Relaxed structures from a DFT study of these cases:
- an O vacancy with added N near the interface of amorphous ZrO2 on amorphous Al2O3
- an O vacancy near the interface of amorphous ZrO2 on amorphous Al2O3

They can include metastable forms and reference structures, such as a clean host or a free molecule. Learned potentials proposed many of the starting structures, and made any amorphous part.

A periodic cell (Al52NO157Zr40, charge +5), relaxed in r2SCAN:
250
Lattice="11 0 0 0 11 0 0 0 23.5601" pbc="T T T"
O 0.761 4.497 0.127
Zr 0.036 6.519 0.2
Zr 1.217 9.458 0.207
Zr 4.67 2.187 0.358
O 2.401 0.13 0.478
O 9.655 3.058 0.517
O 3.865 5.367 0.519
O 6.904 7.216 0.463
Zr 8.169 1.745 0.76
Zr 7.908 8.88 1.047
O 9.792 8.037 1.06
Zr 4.479 9.983 1.063
O 1.356 7.699 1.415
O 8.578 10.886 1.405
O 7.485 5.009 1.494
O 4.318 7.726 1.475
O 0.915 1.901 1.592
Zr 5.447 5.748 1.862
O 6.256 9.806 1.855
O 4.36 1.003 1.95
O 5.062 3.611 1.983
Zr 0.047 3.733 2.138
O 10.257 5.668 2.059
O 0.609 10.034 2.185
O 7.026 1.598 2.56
Zr 2.081 0.578 2.683
O 3.227 9.791 2.734
Zr 10.684 8.345 2.868
O 8.501 9.022 3.127
O 1.659 4.156 3.179
Zr 8.441 5.393 3.219
O 6.739 6.729 3.333
Zr 3.042 7.855 3.308
O 3.976 6.051 3.413
Zr 5.288 2.304 3.486
Zr 7.52 10.812 3.484
O 9.596 3.642 3.613
O 1.196 7.237 3.897
O 3.39 1.517 4.051
O 9.17 0.859 4.227
O 7.078 4.002 4.155
O 9.441 7.03 4.279
O 1.092 0.728 4.494
O 6.051 9.596 4.468
Zr 2.83 4.771 4.607
O 4.555 3.754 4.691
Zr 7.494 7.99 4.829
O 10.904 9.149 4.857
Zr 8.45 2.631 5.041
O 6.628 1.485 5.161
O 3.501 8.213 5.34
Zr 10.456 10.943 5.51
O 8.449 9.816 5.649
Zr 0.07 7.183 5.668
O 7.495 6.126 5.766
Zr 2.567 1.371 5.861
Zr 5.955 4.708 5.883
O 1.612 5.824 5.947
O 2.018 3.304 5.971
Zr 4.895 9.48 6.18
O 4.354 0.466 6.357
O 10.165 2.279 6.353
O 10.127 5.484 6.412
O 4.169 5.732 6.379
O 7.635 3.596 6.694
O 6.543 8.41 6.688
O 1.524 0.019 6.956
O 4.938 3.198 7.128
Zr 0.548 4.152 7.105
O 1.069 8.086 7.232
Zr 6.045 1.483 7.341
Zr 2.927 6.964 7.292
O 10.077 10.49 7.527
Zr 8.377 5.51 7.579
Zr 7.976 9.696 7.624
O 8.025 0.948 7.715
O 8.98 7.765 7.901
O 6.341 5.382 7.991
O 3.689 8.79 7.973
O 5.939 10.472 8.046
Zr 9.802 1.774 8.37
O 0.935 2.546 8.38
O 1.415 5.592 8.413
Zr 0.828 9.801 8.354
O 9.728 3.978 8.454
Zr 5.029 4.219 8.867
O 3.83 1.082 9.181
O 6.075 2.431 9.277
O 3.869 6.18 9.284
Zr 4.265 10.078 9.513
O 0.005 0.515 9.629
O 8.438 5.883 9.601
O 3.141 3.57 9.693
O 8.582 9.752 9.767
Zr 1.997 1.633 9.886
O 2.141 10.408 9.938
Zr 9.365 7.713 9.958
O 0.362 8.475 10.004
O 5.823 8.537 10.091
Zr 2.105 5.185 10.186
O 9.372 2.327 10.401
Zr 9.513 4.42 10.522
O 0.669 3.921 10.84
Zr 4.659 7.155 10.913
Zr 5.098 1.979 11.028
O 5.396 4.228 10.964
O 5.486 10.998 10.981
O 10.451 6.279 11.08
O 3.551 8.819 11.158
Zr 7.128 9.761 11.228
Zr 9.993 0.599 11.426
O 8.23 7.97 11.605
Zr 1.51 8.931 11.607
O 3.159 1.765 11.666
O 2.692 6.44 11.774
O 8.03 0.483 11.939
O 8.151 4.428 11.991
O 0.671 1.658 12.118
Al 6.445 4.684 12.266
O 6.039 6.486 12.267
O 10.831 9.931 12.267
Al 0.588 3.422 12.497
O 6.162 2.221 12.835
Al 10.396 6.442 12.835
O 10.474 4.648 13.134
Al 7.34 7.427 13.142
Al 2.288 1.417 13.225
O 0.804 7.477 13.153
O 6.758 9.166 13.177
O 4.154 4.368 13.257
O 2.007 10.378 13.29
Al 7.922 1.427 13.463
O 1.907 3.304 13.598
Al 2.368 6.752 13.63
O 8.836 6.532 13.706
O 9.765 0.741 13.75
N 3.92 5.416 13.778
Al 8.601 4.612 13.939
O 6.782 4.648 14
Al 0.214 10.594 14
O 3.862 0.866 14.068
O 3.44 8.112 14.113
O 8.731 2.842 14.218
Al 5.413 1.618 14.373
Al 3.424 10.033 14.438
O 6.856 0.564 14.629
O 0.997 1.189 14.85
Al 6.759 9.802 14.837
O 4.6 5.713 14.864
O 6.616 7.329 14.932
Al 10.205 2.087 15.026
Al 1.542 4.033 15.178
O 1.967 5.796 15.172
Al 4.84 7.687 15.214
O 5.055 9.539 15.342
Al 5.881 4.522 15.449
O 10.762 9.644 15.39
O 5.344 2.868 15.606
O 10.843 3.744 15.575
O 8.152 9.196 15.742
O 8.435 5.162 15.929
Al 8.182 7.288 15.999
O 2.841 10.537 16.018
O 2.501 3.037 16.209
Al 2.207 1.187 16.255
O 9.974 7.071 16.318
O 9.649 1.182 16.42
Al 9.286 10.374 16.526
Al 10.221 5.191 16.613
Al 0.046 8.44 16.689
O 4.275 7.341 16.837
Al 2.305 6.262 17.01
O 5.963 4.938 17.145
O 5.165 0.695 17.22
Al 4.264 10.226 17.193
Al 5.54 2.327 17.347
O 1.622 7.906 17.336
O 7.28 2.827 17.54
O 0.743 5.482 17.476
Al 7.733 4.665 17.58
O 7.412 7.117 17.636
Al 8.559 1.642 17.731
O 7.999 10.976 17.749
O 10.321 9.672 17.805
O 2.432 1.432 17.956
Al 2.591 3.27 18.014
O 3.218 5.114 18.02
Al 5.654 7.563 17.965
O 9.579 4.369 18.099
O 5.584 9.308 18.094
O 3.003 10.015 18.473
O 4.424 3.089 18.552
Al 4.91 4.92 18.642
Al 2.121 8.612 18.9
Al 6.93 10.165 18.866
O 1.161 3.526 19.087
Al 0.167 5.046 19.212
O 9.192 2.009 19.301
O 7.655 5.096 19.318
O 5.337 6.55 19.335
Al 8.067 6.923 19.446
Al 10.679 10.342 19.421
Al 2.645 0.459 19.505
O 9.801 6.795 19.625
O 7.693 8.779 19.657
O 0.824 0.601 19.781
Al 8.84 3.788 19.797
O 0.669 8.951 19.843
O 6.689 0.394 20.198
O 1.145 6.207 20.204
O 3.054 7.881 20.176
O 2.711 2.006 20.448
Al 0.938 2.308 20.364
O 5.322 4.38 20.408
Al 3.949 3.19 20.63
Al 0.019 7.521 20.629
O 9.408 10.704 20.553
Al 8.269 1.215 20.676
O 10.293 4.185 20.723
O 3.72 10.632 20.806
O 7.831 2.963 21.009
Al 2.707 6.293 21.035
Al 5.776 6.028 21.108
O 7.329 6.922 21.193
Al 3.992 8.872 21.335
Al 5.296 0.242 21.419
O 2.98 4.525 21.369
Al 7.267 8.662 21.372
O 5.056 2.179 21.603
O 5.685 9.345 21.594
Al 6.394 3.406 21.815
O 4.405 6.92 21.89
O 0.448 2.396 22.087
O 0.098 8.079 22.336
Al 9.519 10.567 22.313
O 8.466 0.963 22.456
Al 10.363 3.836 22.548
O 6.4 5.017 22.514
O 8.362 9.258 22.61
O 2.04 6.397 22.753
O 9.424 5.49 22.902
O 3.202 8.87 23.034
O 0.087 10.925 23
Al 2.527 4.537 23.137
O 5.182 0.28 23.214
Al 1.312 1.514 23.417
O 2.797 2.762 23.415
Al 7.729 5.759 23.39
O 6.604 2.676 23.484
Al 3.554 7.077 23.516

A periodic cell (Al52NO157Zr40, charge +5), relaxed in r2SCAN:
250
Lattice="11 0 0 0 11 0 0 0 23.5601" pbc="T T T"
O 0.73 4.507 0.134
Zr 0.008 6.534 0.214
Zr 1.193 9.473 0.232
Zr 4.641 2.204 0.361
O 2.381 0.143 0.485
O 9.625 3.075 0.535
O 3.825 5.384 0.535
O 6.861 7.236 0.466
Zr 8.15 1.748 0.769
O 9.782 8.056 1.077
Zr 7.887 8.885 1.09
Zr 4.466 9.994 1.068
O 1.349 7.703 1.424
O 8.564 10.887 1.411
O 7.473 5.038 1.484
O 4.301 7.748 1.475
O 0.887 1.907 1.599
Zr 5.441 5.773 1.844
O 4.345 1.02 1.946
O 6.237 9.825 1.873
O 5.053 3.623 1.968
Zr 0.037 3.743 2.142
O 10.246 5.686 2.067
O 0.602 10.041 2.204
O 7.024 1.608 2.561
Zr 2.075 0.595 2.688
O 3.22 9.806 2.741
Zr 10.681 8.344 2.888
O 1.67 4.18 3.135
O 8.495 9.034 3.146
Zr 8.424 5.405 3.218
O 6.739 6.755 3.322
Zr 3.042 7.875 3.319
O 3.985 6.078 3.403
Zr 5.289 2.314 3.473
Zr 7.52 10.828 3.509
O 9.594 3.662 3.616
O 1.202 7.255 3.914
O 3.417 1.486 4.059
O 7.066 3.999 4.14
O 9.187 0.871 4.199
O 9.437 7.039 4.281
O 1.091 0.774 4.477
O 6.051 9.598 4.474
Zr 2.829 4.792 4.579
O 4.541 3.753 4.67
Zr 7.496 7.995 4.835
O 10.897 9.146 4.87
Zr 8.458 2.629 5.022
O 6.647 1.468 5.141
O 3.518 8.231 5.363
Zr 10.48 10.961 5.491
O 8.447 9.853 5.638
O 7.489 6.114 5.742
Zr 0.054 7.176 5.692
Zr 2.594 1.388 5.865
O 2.015 3.314 5.904
Zr 5.937 4.708 5.867
O 1.608 5.825 5.926
Zr 4.925 9.52 6.193
O 10.169 2.264 6.32
O 4.171 5.746 6.308
O 4.38 0.5 6.38
O 10.103 5.437 6.355
O 7.606 3.556 6.682
O 6.564 8.42 6.695
O 1.558 10.99 6.88
Zr 0.533 4.116 7.034
O 4.92 3.204 7.109
Zr 2.969 7.017 7.224
O 1.105 8.094 7.208
Zr 6.093 1.533 7.332
Zr 8.368 5.47 7.549
O 10.119 10.517 7.517
Zr 8.006 9.711 7.608
O 8.059 0.948 7.721
O 9.042 7.765 7.829
O 6.341 5.371 7.97
O 3.721 8.819 7.985
O 5.976 10.507 8.011
O 0.965 2.493 8.284
O 1.288 5.605 8.349
Zr 0.895 9.816 8.333
Zr 9.855 1.716 8.359
O 9.739 3.913 8.413
Zr 4.985 4.222 8.855
O 3.858 1.144 9.212
O 3.885 6.181 9.174
O 6.114 2.484 9.265
O 8.538 5.863 9.542
Zr 4.341 10.155 9.497
O 0.098 0.503 9.619
O 3.076 3.655 9.564
O 8.641 9.728 9.739
Zr 2.031 1.765 9.888
Zr 9.457 7.695 9.881
O 0.369 8.531 9.95
O 2.219 10.356 9.922
O 5.882 8.544 9.99
Zr 2.017 5.33 10.081
O 9.469 2.273 10.403
Zr 9.593 4.352 10.44
O 0.799 3.811 10.754
Zr 4.623 7.26 10.818
O 5.644 0.031 10.894
Zr 5.18 1.984 11.041
O 5.255 4.202 10.989
O 10.616 6.211 10.964
O 2.498 6.99 11.198
Zr 7.196 9.701 11.192
O 3.805 9.057 11.297
Zr 10.087 0.497 11.42
Zr 1.695 8.937 11.494
O 8.323 7.906 11.551
O 3.244 1.822 11.678
O 8.069 4.365 11.764
O 8.115 0.409 11.912
O 0.776 1.59 12.093
Al 6.382 4.751 12.167
O 6.032 6.542 12.159
O 10.939 9.86 12.284
Al 0.683 3.346 12.416
Al 10.462 6.363 12.724
O 6.219 2.163 12.838
O 10.444 4.511 12.894
O 3.311 5.554 13.071
Al 7.407 7.353 13.084
Al 2.369 1.396 13.216
O 0.831 7.321 13.23
O 6.885 9.103 13.172
O 2.087 10.399 13.313
Al 7.944 1.391 13.395
Al 8.634 4.489 13.531
O 1.931 3.299 13.614
N 4.301 5.029 13.631
O 8.892 6.375 13.57
O 9.826 0.712 13.726
O 6.872 4.679 13.846
Al 2.272 6.839 14.026
Al 0.27 10.556 14.007
O 3.916 0.923 14.126
O 8.758 2.818 14.12
O 3.433 8.125 14.218
Al 5.489 1.663 14.447
Al 3.487 10.076 14.453
O 6.934 0.566 14.628
O 4.6 5.548 14.745
Al 6.816 9.823 14.786
O 1.002 1.186 14.888
O 6.609 7.204 14.919
Al 10.204 2.065 14.994
Al 1.531 3.991 15.198
Al 4.888 7.739 15.242
O 5.124 9.56 15.274
O 1.974 5.743 15.372
O 10.747 9.618 15.4
O 10.788 3.791 15.526
Al 6.262 4.69 15.47
O 5.56 3.02 15.555
O 8.114 9.166 15.784
O 2.855 10.517 16.028
O 8.136 5.177 16.068
Al 8.082 7.276 16.1
Al 2.228 1.177 16.265
O 2.482 3.035 16.264
O 9.872 7.017 16.314
O 9.588 1.206 16.405
Al 9.245 10.387 16.533
Al 10.076 5.141 16.631
Al 10.958 8.403 16.704
O 4.365 7.365 16.841
O 5.044 0.843 17.013
Al 2.114 6.189 17.148
O 5.874 4.917 17.228
Al 4.25 10.316 17.225
Al 5.485 2.464 17.296
O 1.556 7.883 17.353
O 0.558 5.478 17.56
O 7.219 2.818 17.687
Al 7.613 4.642 17.736
O 7.351 7.18 17.732
Al 8.537 1.664 17.764
O 10.258 9.654 17.814
O 7.976 10.991 17.776
O 2.361 1.403 17.981
Al 5.621 7.647 18.045
Al 2.522 3.231 18.078
O 9.45 4.301 18.11
O 3.097 5.144 18.147
O 5.565 9.415 18.124
O 2.985 10.023 18.488
O 4.34 3.108 18.569
Al 4.809 4.971 18.673
Al 2.09 8.624 18.899
Al 6.951 10.174 18.925
O 1.064 3.51 19.105
O 9.198 1.98 19.345
Al 0.088 5.049 19.285
O 7.626 5.123 19.438
O 5.285 6.593 19.385
Al 10.63 10.332 19.432
Al 2.59 0.453 19.538
Al 8.03 6.935 19.524
O 9.766 6.793 19.659
O 7.646 8.774 19.729
O 0.778 0.58 19.819
Al 8.795 3.759 19.836
O 0.632 8.947 19.834
O 6.661 0.395 20.232
O 1.101 6.206 20.235
O 3.007 7.891 20.186
O 2.656 2.022 20.445
Al 0.872 2.292 20.383
O 5.272 4.396 20.413
Al 3.904 3.2 20.632
O 9.364 10.669 20.573
Al 8.245 1.201 20.705
Al 10.99 7.533 20.652
O 10.232 4.195 20.755
O 3.674 10.641 20.826
O 7.773 2.936 21.012
Al 5.729 6.033 21.136
Al 2.67 6.298 21.05
O 7.292 6.927 21.275
Al 5.254 0.251 21.434
O 2.94 4.532 21.383
Al 7.213 8.667 21.445
Al 3.942 8.875 21.357
O 5.007 2.187 21.604
O 5.631 9.352 21.621
Al 6.35 3.406 21.823
O 4.357 6.932 21.91
O 0.405 2.405 22.104
O 0.062 8.105 22.348
Al 9.5 10.555 22.338
O 8.469 0.967 22.471
O 6.348 5.011 22.536
Al 10.331 3.849 22.577
O 8.325 9.269 22.652
O 1.998 6.407 22.763
O 9.396 5.51 22.91
O 3.159 8.881 23.047
O 0.068 10.936 23.009
O 5.16 0.294 23.221
Al 2.494 4.547 23.152
Al 1.281 1.521 23.427
O 2.763 2.771 23.421
Al 7.694 5.792 23.364
O 6.583 2.664 23.479
Al 3.502 7.091 23.539

A periodic cell (Al52NO157Zr40, charge +5), relaxed in HSE06:
250
Lattice="11 0 0 0 11 0 0 0 23.5601" pbc="T T T"
O 0.726 4.543 0.148
Zr 10.974 6.564 0.168
Zr 1.165 9.498 0.223
Zr 4.634 2.236 0.365
O 2.345 0.158 0.524
O 3.823 5.41 0.514
O 6.854 7.249 0.481
O 9.636 3.082 0.551
Zr 8.124 1.778 0.707
O 9.734 8.058 1.049
Zr 7.874 8.909 1.029
Zr 4.413 10.03 1.052
O 1.243 7.743 1.372
O 8.473 10.908 1.359
O 7.436 5.037 1.488
O 4.266 7.748 1.493
O 0.907 1.926 1.652
Zr 5.42 5.771 1.842
O 6.188 9.817 1.829
O 4.267 1.034 1.947
O 5.004 3.649 1.972
O 10.223 5.695 2.048
Zr 0.026 3.782 2.134
O 0.563 10.071 2.21
O 6.894 1.611 2.371
Zr 2.062 0.575 2.708
O 3.188 9.805 2.735
Zr 10.666 8.348 2.836
O 8.473 9.064 3.107
O 1.61 4.177 3.231
Zr 8.412 5.414 3.201
O 6.745 6.756 3.301
O 3.995 6.042 3.427
Zr 3.118 7.88 3.367
Zr 7.399 10.858 3.368
Zr 5.265 2.312 3.452
O 9.554 3.664 3.574
O 1.255 7.29 3.86
O 9.141 0.851 3.967
O 3.368 1.532 4.062
O 7.021 3.984 4.076
O 9.479 7.045 4.238
O 6.05 9.531 4.45
Zr 2.866 4.739 4.591
O 1.191 0.533 4.691
O 4.561 3.711 4.729
Zr 7.525 8.011 4.761
O 10.868 9.127 4.841
O 6.667 1.393 4.856
Zr 8.376 2.581 4.896
O 3.587 8.203 5.346
Zr 10.279 10.963 5.33
Zr 0.157 7.225 5.6
O 8.433 9.892 5.644
O 7.548 6.1 5.654
Zr 2.629 1.343 5.877
Zr 6.01 4.657 5.85
O 1.702 5.835 5.931
O 2.058 3.275 5.969
O 10.034 2.023 6.176
Zr 4.983 9.433 6.201
O 4.458 0.418 6.364
O 10.245 5.566 6.4
O 4.232 5.658 6.412
O 7.79 3.654 6.546
O 6.654 8.383 6.647
Zr 0.655 4.244 7.112
O 5.139 3.108 7.163
O 1.174 8.095 7.191
Zr 3.002 6.871 7.331
Zr 8.456 5.451 7.437
O 10.214 10.569 7.409
O 1.965 0.248 7.544
Zr 8.034 9.685 7.605
Zr 5.898 1.318 7.743
O 7.935 0.913 7.796
O 6.44 5.351 7.895
O 9.064 7.885 7.916
O 3.807 8.66 7.973
Zr 9.843 1.712 8.204
O 0.918 2.558 8.245
O 5.995 10.249 8.152
O 9.798 3.922 8.299
Zr 0.877 9.743 8.326
O 1.523 5.521 8.443
Zr 5.131 4.274 8.843
O 4.129 0.856 9.102
O 3.897 6.068 9.235
Zr 2.139 1.421 9.412
O 8.553 5.829 9.445
O 0.14 0.499 9.51
O 6.062 2.482 9.488
O 3.287 3.349 9.589
Zr 4.342 9.76 9.605
Zr 9.406 7.669 9.932
O 8.664 9.827 9.851
O 0.318 8.588 10.003
O 2.252 10.278 9.954
O 9.395 2.231 10.206
Zr 2.257 4.948 10.208
O 5.851 8.406 10.277
Zr 9.569 4.338 10.365
O 0.713 3.783 10.757
O 5.374 4.678 10.854
O 10.499 6.206 10.939
Zr 4.902 1.787 11.001
Zr 4.777 6.824 11.029
O 3.461 8.461 11.114
O 5.488 10.886 11.098
Zr 10.009 0.486 11.173
Zr 7.194 9.68 11.298
O 2.889 1.578 11.443
O 8.271 7.89 11.56
Zr 1.534 9.032 11.604
O 8.139 4.258 11.771
O 2.923 5.982 11.841
O 8.206 0.4 12.086
Al 6.408 4.41 12.279
O 10.813 9.991 12.336
O 0.32 1.524 12.359
Al 0.562 3.255 12.408
O 6.126 6.4 12.445
O 5.859 2.552 12.614
Al 10.525 6.365 12.694
O 10.531 4.56 12.938
O 0.992 7.36 12.877
Al 2.278 1.329 13.134
Al 7.477 7.313 13.194
O 6.996 9.114 13.234
O 2.086 10.415 13.255
O 1.875 3.181 13.535
O 4.276 4.29 13.52
Al 8.764 4.414 13.518
O 8.976 6.345 13.565
Al 2.514 6.674 13.577
Al 8.285 1.076 13.697
O 3.925 0.961 13.926
O 7.033 4.482 13.944
O 9.042 2.636 13.989
N 4.116 5.376 13.987
O 3.531 8.071 14.076
Al 0.222 10.479 14.088
Al 5.435 1.853 14.25
Al 3.5 10.055 14.419
O 6.78 0.646 14.483
O 9.566 0.218 14.608
Al 6.768 9.871 14.807
O 0.914 1.129 14.941
O 4.873 5.718 14.948
O 6.753 7.335 14.999
Al 1.517 4.031 15.082
O 1.964 5.776 15.118
O 0.273 9.148 15.124
Al 10.312 2.108 15.198
Al 4.919 7.696 15.222
O 5.104 9.557 15.242
O 10.794 3.849 15.52
O 5.596 2.946 15.632
Al 6.395 4.597 15.557
O 8.077 9.362 15.893
O 2.966 10.661 15.98
O 2.425 3.053 16.182
O 8.171 5.019 16.154
Al 8.075 7.545 16.228
Al 2.183 1.219 16.262
O 9.783 7.083 16.398
Al 9.168 10.689 16.496
Al 10.02 5.185 16.641
Al 0.004 8.419 16.63
O 9.694 1.496 16.692
O 4.325 7.45 16.831
Al 2.117 6.235 16.968
O 5.894 4.933 17.273
Al 4.24 10.353 17.272
O 5.161 0.802 17.361
Al 5.512 2.455 17.395
O 1.558 7.876 17.362
O 0.573 5.503 17.454
O 10.341 9.855 17.57
O 7.992 0.165 17.834
Al 7.608 4.722 17.842
O 7.306 7.195 17.782
Al 8.568 1.837 17.946
O 7.203 2.902 17.868
O 2.365 1.471 17.956
Al 2.495 3.305 18.001
O 3.084 5.163 17.971
Al 5.561 7.663 18.05
O 5.543 9.414 18.138
O 9.489 4.412 18.224
O 2.923 10.063 18.462
O 4.285 3.162 18.581
Al 4.751 4.998 18.638
Al 2.058 8.641 18.875
Al 6.883 10.299 18.886
O 1.08 3.563 19.086
Al 0.106 5.088 19.22
Al 10.603 10.412 19.302
O 5.174 6.61 19.373
Al 2.561 0.508 19.513
O 9.273 2.105 19.493
O 7.621 5.212 19.532
Al 8.009 7.036 19.549
O 9.728 6.883 19.674
O 7.622 8.894 19.684
O 0.551 8.999 19.718
O 0.752 0.637 19.762
Al 8.814 3.887 19.951
O 1.095 6.274 20.174
O 2.937 7.979 20.227
O 6.649 0.466 20.263
Al 0.835 2.34 20.367
O 5.245 4.429 20.407
O 2.614 2.049 20.46
O 9.369 10.723 20.509
Al 3.859 3.236 20.604
Al 10.983 7.601 20.607
Al 8.239 1.268 20.729
O 10.296 4.272 20.805
O 3.651 10.69 20.803
Al 2.64 6.357 21.044
O 7.769 3.008 21.068
Al 5.705 6.083 21.106
O 7.213 7.049 21.231
Al 5.214 0.317 21.429
O 2.911 4.582 21.362
Al 7.178 8.782 21.387
Al 3.914 8.94 21.358
O 4.961 2.239 21.605
O 5.595 9.428 21.633
Al 6.3 3.471 21.793
O 4.329 6.981 21.896
O 0.404 2.422 22.118
O 0.065 8.143 22.315
Al 9.519 10.569 22.261
O 8.494 0.982 22.455
O 6.342 5.077 22.507
Al 10.343 3.865 22.597
O 8.319 9.309 22.606
O 1.979 6.439 22.762
O 9.364 5.524 22.926
O 0.056 10.946 23.001
Al 2.487 4.579 23.131
O 3.146 8.921 23.068
O 5.099 0.34 23.223
O 6.551 2.708 23.442
O 2.758 2.805 23.433
Al 7.672 5.801 23.393
Al 1.279 1.56 23.452
Al 3.498 7.115 23.526
